Computed values

zinc-blende GaP in F-43m, Cd on Ga's site next to Zn on Ga's site, charge -1, spin 1/2, about Cs symmetry
functional: PBEsol on HSE06 geometries
net spin on all the Cd atoms: 0.04 electrons
net spin on all the Ga atoms: 0.10 electrons
net spin on all the P atoms: 0.84 electrons
net spin on all the Zn atoms: 0.03 electrons

non-crystalline In-Ga oxide of metal composition In:Ga = 3:1, O atom (bonded to 2 In and 1 Ga; 3.06 Å from the defect) at an O vacancy (charge 0; the missing O was bonded to 3 In and 1 Ga; nearest metals In at 1.7 Å, In at 2.0 Å, Ga at 2.4 Å, In at 2.7 Å and In at 3.6 Å)
functional: HSE06 on r²SCAN geometries
remark: such values missed their lab check; a learned potential made the glass
quadrupole coupling C_Q of ¹⁷O: 5.00 MHz

adsorbate-free Si(111)-2×2 surface with adatoms, band of the bend of SiH bonded to two Cl and Si (the lower in wavenumber of 2 such; one mode per cell) at the reacting site after the step SiH2Cl2(g) → SiHCl2* + H* (at an adatom and the nearest rest atom (bare Si and bare Si)), lateral cell size 1.5 nm²
functional: DFT-PBEsol
remark: not checked against measurements; the product may have lower forms; rough, from few k-points
infrared intensity (per cell, summed over both in-plane directions): 0.9 km/mol

non-crystalline Ga-Zn oxide of metal composition Ga:Zn = 5:1, Ga atom (bonded to 5 O; 3.57 Å from the defect) at an O vacancy holding one H (charge -1; as H on metal; the missing O was bonded to 2 Ga and 1 Zn; nearest metals Ga at 1.6 Å, Ga at 1.6 Å, Zn at 2.3 Å, Ga at 2.9 Å and Ga at 3.1 Å)
functional: DFT-r2SCAN
remark: such values missed their lab check; a learned potential made the glass; metals trap two of the electrons; the sign means little, as η is near 1
quadrupole coupling C_Q of ⁷¹Ga: 11.1 MHz
field-gradient asymmetry η: 0.94

reaction Al(CH3CH(CH2)CH3)(MeCp)* → Al(CH3CH(CH2)CH3)* + (MeCp)* on Al-terminated D023-ZrAl3(110)
functional: harmonic transition-state theory on optB88-vdW//rev-vdW-DF2
remark: the same calculation in rev-vdW-DF2 missed its lab check on barriers; no saddle, as the path falls straight to the products
log10 of the backward rate constant in s⁻¹ (300 °C, per site at unit coverages): 10.3

pristine Ru(0001), band of the skeletal bend at N bonded to two C and two Ru (mixed with the rock of CH3 bonded to N; symmetric Ru-N stretch of N bonded to two C and two Ru; the highest in wavenumber of 3 such; one mode per cell) at the reacting site before the step NMe2* → MeN=CH2* + H* (earlier: NMe2 is adsorbed alone), lateral cell size 1.0 nm²
functional: DFT-PBEsol
remark: not checked against measurements
infrared intensity (per cell, field normal to the surface): 0.2 km/mol

perovskite BaTiO3 with 1 La for Ba and 1 Ga for Ti in 8 formula units, one quasi-random cell, stress-free, space group R3m
functional: HSE06 on r²SCAN+rVV10 geometries
remark: not checked against measurements
calculated band gap: 3.76 eV

antimony on the silicon site near the SiO₂/Si₃N₄ interface, 1.3 Å deep in the a-SiO₂ layer measured from interface 2, bonded to 1 N and 3 O
functional: HISS
remark: one site in one model; the same calculation in HSE06 missed its lab check
transition level above valence band of amorphous Si3N4 (+1/0): 0.74 eV
transition level above valence band of amorphous Si3N4 (0/-1): 1.51 eV

MgZn7Se8 in F-43m, B on Se's site, an ordered alloy, on the 16e site with 4 Zn neighbours at a mean 2.47 Å
functional: DD-RSH-CAM
zero phonon line (electron capture at charge 0): 1.65 eV
relaxation energy (electron capture at charge 0): 0.53 eV
mean phonon energy (electron capture at charge 0): 31 meV
lower bound on the Huang Rhys factor (electron capture at charge 0): 17.0
classical barrier to nonradiative capture (electron capture at charge 0): 0.59 eV
emission peak if radiative (electron capture at charge 0): 1.12 eV

amorphous oxide with a metal composition of In:Ga:Zn = 5:1:3, O atom (bonded to 2 In and 1 Ga at 1.81 to 2.20 Å), undefected host, quenched structure no. 5
functional: HSE06 on r²SCAN geometries
remark: such values missed their lab check; a learned potential made the glass
quadrupole coupling C_Q of ¹⁷O: 5.47 MHz

gallium arsenide, V_{Ga}-B_{Ga} pair, charge -1, spin 1, about Cs symmetry, nucleus: As with 4 Ga at 2.45 to 2.48 Å, 4.07 Å from the atom with the most spin, mean of 2 alike
functional: PBEsol on HSE06 geometries
remark: the isotropic part lacks core polarization; in a test radical the isotropic part was over 25% off the all-electron value
isotropic ⁷⁵As hyperfine coupling a: 6.65 MHz
axial ⁷⁵As hyperfine coupling b (A∥ = a + 2b): 7.74 MHz

dissociation of adsorbed Si₂H₆ into 2 adsorbed SiH₃ on the Si-terminated NiSi₂(111) surface precovered with 15.6 Ni per nm², simulation cell of 1.15 nm² in the surface plane
functional: rev-vdW-DF2
remark: not checked against measurements; the surface itself rearranges; an adsorbate has partly split
reaction energy (each species adsorbed separately): -0.95 eV

ZnSe (F-43m) with Cl replacing 1.56% of the Se atoms (3.4×10²⁰ cm⁻³), periodic dopants in charge state q = 0, undoped lattice parameters from r2SCAN, w/o SOC
functional: LAK on r²SCAN geometries
remark: not checked against measurements
band velocity relative to the undoped band's (corrected for the array's band folding, at the Fermi surface): 0.97
spectral weight kept by the unfolded band (at the Fermi surface): 90 %
share of the band on Cl (at the Fermi surface): 2.2 %
share of the band on the replaced atom before doping (at the Fermi surface): 0.9 %

cyclo[C(CH₂O)CHCHCHCH]* + O* → cyclo[C(CHO)CHCHCHCH]* + OH* on Ir(100)
functional: harmonic transition-state theory on optB88-vdW//rev-vdW-DF2
remark: the same calculation in rev-vdW-DF2 missed its lab check on barriers
log10 of the forward rate constant in s⁻¹ (200 °C, per site at unit coverages): 1.1
log10 of the forward rate constant in s⁻¹ (300 °C, per site at unit coverages): 3.2
log10 of the forward rate constant in s⁻¹ (400 °C, per site at unit coverages): 4.7
log10 of the backward rate constant in s⁻¹ (300 °C, per site at unit coverages): 2.2

ordered Ga₀.₂₅Al₀.₇₅P in P4̄3m, Bᵢ, ordered compound, μ_i set to the pure elements
functional: r²SCAN with HSE06 band edges
remark: a lower state may be missing; not checked against measurements
formation energy with Fermi level in mid gap: 3.69 eV
most stable charge with Fermi level in mid gap: 1 e

bare Si0.5Ge0.5(100), with buckled dimers (p(2×2)), etch step NF3(g) → F (on 1 Si) + NF2 (on 1 Ge) (NF3 breaking its N-F bond), 1.22 nm² cell
functional: HSE06-D3(BJ)//r²SCAN+rVV10
remark: not checked against measurements; one random arrangement of the alloy
adsorption energy before reaction (negative if bound): -0.16 eV
reaction energy (from the separated reactants to the product): -3.90 eV